Calculated properties

GaInZnO$_4$ (R3m, rhombohedral), N incorporated on the O sublattice (NO), ordered model, neutral defect with 1 unpaired electron, O site with 3 Ga and 1 Zn nearest neighbors by HSE06 (partly with r2SCAN force constants) + T-matrix (remark: not checked against measurements; leaves out scattering by the defect's spin or reorientation; the real, disordered material conducts heat much less well) → lowest resonant phonon-scattering frequency, sharp or broad, from the scattering phase shifts 3.1 THz
wurtzite GaN (P63mc), Br on N's site, charge +2 by PBEsol (partly with r2SCAN force constants) + T-matrix (remark: not checked against measurements; the defect's scattering is probably a little low; a charged defect's resonance can depend on the cell's size) → lowest resonant phonon-scattering frequency, sharp or broad, from the scattering phase shifts 2.7 THz
4H-SiC, Er on C's site, 4H polytype, quasi-cubic (k) C site, charge +2, 1 unpaired electron, Er relaxed off the site by PBEsol (partly with r2SCAN force constants) + T-matrix (remark: not checked against measurements; the defect's scattering is probably a little low; a charged defect's resonance can depend on the cell's size; leaves out scattering by the defect's spin or reorientation; from a small supercell, whose images affect the defect strongly) → lowest resonant phonon-scattering frequency, sharp or broad, from the scattering phase shifts 1.9 THz
β-Si$_3$N$_4$, S incorporated on the N sublattice (SN), site: N, Wyckoff 2c (3-fold axis), charge state: +1 by r2SCAN + T-matrix (remark: not checked against measurements; the defect's scattering is probably a little low; a charged defect's resonance can depend on the cell's size; this method makes the pure crystal's conductivity far too high) → lowest resonant phonon-scattering frequency, sharp or broad, from the scattering phase shifts 5.2 THz
cubic BN, Cu interstitial ($\mathrm{Cu_{i}}$), charge state -1 by HSE06 (partly with r2SCAN force constants) + T-matrix (remark: not checked against measurements; the defect's scattering is probably a little low; a charged defect's resonance can depend on the cell's size; from a small supercell, whose images affect the defect strongly) → lowest resonant phonon-scattering frequency, sharp or broad, from the scattering phase shifts 5.3 THz
AlSb, B incorporated on the Sb sublattice (BSb), charge state -2 by PBEsol (partly with r2SCAN force constants) + T-matrix (remark: not checked against measurements; the defect's scattering is probably a little low; a charged defect's resonance can depend on the cell's size) → lowest resonant phonon-scattering frequency, sharp or broad, from the scattering phase shifts 2.9 THz
beta-Ga2O3 (C2/m), interstitial Zn, charge +2 by r2SCAN + T-matrix (remark: not checked against measurements; the defect's scattering is probably a little low; a charged defect's resonance can depend on the cell's size) → lowest resonant phonon-scattering frequency, sharp or broad, from the scattering phase shifts 2.5 THz
cubic BP, W incorporated on the B sublattice (WB), charge state -1 by PBEsol (partly with r2SCAN force constants) + T-matrix (remark: not checked against measurements; from a small supercell, whose images affect the defect strongly) → lowest resonant phonon-scattering frequency, sharp or broad, from the scattering phase shifts 2.9 THz
GaAs, La incorporated on the Ga sublattice (LaGa), charge-neutral defect, La displaced from the lattice site after relaxation by r2SCAN + T-matrix (remark: not checked against measurements; rough, as an atom is too loosely held to be harmonic) → lowest resonant phonon-scattering frequency, sharp or broad, from the scattering phase shifts 0.96 THz
InAs, V_As, charge state +1 by HSE06 (partly with r2SCAN force constants) + T-matrix (remark: not checked against measurements; the defect's scattering is probably a little low; a charged defect's resonance can depend on the cell's size; a lower structure may have been missed; this charge state may not be the stable one) → lowest resonant phonon-scattering frequency, sharp or broad, from the scattering phase shifts 1.1 THz
AlN, Ta interstitial ($\mathrm{Ta_{i}}$), charge state +5 by r2SCAN + T-matrix (remark: not checked against measurements; the defect's scattering is probably a little low; a charged defect's resonance can depend on the cell's size) → lowest resonant phonon-scattering frequency, sharp or broad, from the scattering phase shifts 2.7 THz
alpha-Al$_2$O$_3$ (R$\bar{3}$c, rhombohedral), Pt incorporated on the Al sublattice (PtAl), q = -3, Pt displaced from the lattice site after relaxation by r2SCAN + T-matrix (remark: not checked against measurements; the defect's scattering is probably a little low; a charged defect's resonance can depend on the cell's size) → lowest resonant phonon-scattering frequency, sharp or broad, from the scattering phase shifts 2.6 THz
C (Fd-3m), interstitial Al, charge -1 by r2SCAN + T-matrix (remark: not checked against measurements) → lowest resonant phonon-scattering frequency, sharp or broad, from the scattering phase shifts 10 THz
cubic BAs, Ru incorporated on the B sublattice (RuB), charge state +1 by PBEsol (partly with r2SCAN force constants) + T-matrix (remark: not checked against measurements; from a small supercell, whose images affect the defect strongly) → lowest resonant phonon-scattering frequency, sharp or broad, from the scattering phase shifts 2.8 THz
diamond cubic Si (Fd-3m), interstitial C, charge +1, 1 unpaired electron by PBEsol (partly with r2SCAN force constants) + T-matrix (remark: not checked against measurements; leaves out scattering by the defect's spin or reorientation; from a small supercell, whose images affect the defect strongly) → lowest resonant phonon-scattering frequency, sharp or broad, from the scattering phase shifts 2.3 THz
monoclinic HfO$_2$ (P2$_1$/c, monoclinic), Sc incorporated on the Hf sublattice (ScHf), charge state -1 by r2SCAN + T-matrix (remark: not checked against measurements; the defect's scattering is probably a little low; a charged defect's resonance can depend on the cell's size; the host's anharmonic force constants fit less well than usual) → lowest resonant phonon-scattering frequency, sharp or broad, from the scattering phase shifts 4.4 THz
rutile SnO$_2$, Fe interstitial ($\mathrm{Fe_{i}}$), +2 charge state with 4 unpaired e⁻ by PBEsol (partly with r2SCAN force constants) + T-matrix (remark: not checked against measurements; the defect's scattering is probably a little low; a charged defect's resonance can depend on the cell's size; leaves out scattering by the defect's spin or reorientation) → lowest resonant phonon-scattering frequency, sharp or broad, from the scattering phase shifts 2.5 THz
InN, P incorporated on the In sublattice (PIn), charge state +2 by HSE06 (partly with r2SCAN force constants) + T-matrix (remark: not checked against measurements; the defect's scattering is probably a little low; a charged defect's resonance can depend on the cell's size) → lowest resonant phonon-scattering frequency, sharp or broad, from the scattering phase shifts 3.8 THz
MgO, Sb incorporated on the Mg sublattice (SbMg), charge state +1 by PBEsol (partly with r2SCAN force constants) + T-matrix (remark: not checked against measurements; the defect's scattering is probably a little low; a charged defect's resonance can depend on the cell's size) → lowest resonant phonon-scattering frequency, sharp or broad, from the scattering phase shifts 4.1 THz
zinc-blende GeSi (F-43m), Ta on Si's site, ordered model, charge +1, Ta relaxed off the site, like an interstitial beside a vacancy by HSE06 (partly with r2SCAN force constants) + T-matrix (remark: not checked against measurements; from a small supercell, whose images affect the defect strongly; the real, disordered material conducts heat much less well) → lowest resonant phonon-scattering frequency, sharp or broad, from the scattering phase shifts 2.1 THz
bixbyite In$_2$O$_3$, Se incorporated on the O sublattice (SeO), charge state q = 0 by PBEsol (partly with r2SCAN force constants) + T-matrix (remark: not checked against measurements) → lowest resonant phonon-scattering frequency, sharp or broad, from the scattering phase shifts 2.0 THz
zinc-blende AlP (F-43m), F on P's site, neutral, F relaxed off the site, like an interstitial beside a vacancy by HSE06 (partly with r2SCAN force constants) + T-matrix (remark: not checked against measurements) → lowest resonant phonon-scattering frequency, sharp or broad, from the scattering phase shifts 6.3 THz
m-ZrO$_2$, F incorporated on the O sublattice (FO), +1 charged defect at the triply coordinated oxygen position by HSE06 (partly with r2SCAN force constants) + T-matrix (remark: not checked against measurements; the defect's scattering is probably a little low; a charged defect's resonance can depend on the cell's size; the host's anharmonic force constants fit less well than usual) → lowest resonant phonon-scattering frequency, sharp or broad, from the scattering phase shifts 9.8 THz